β-YAl3 (R-3m): theory against experiment

Lattice constant c: calculated: r2SCAN meta-GGA 20.95 Å | lab: 21.137 Å (BaPb3 type, X-ray powder diffraction); 21.184 Å (BaPb3 type, single crystal, X-ray diffraction); 21.138 Å (BaPb3 type)
Lattice constant a: calculated: r2SCAN meta-GGA 6.205 Å | lab: 6.204 Å (BaPb3 type, single crystal, X-ray diffraction); 6.195 Å (BaPb3 type, X-ray powder diffraction)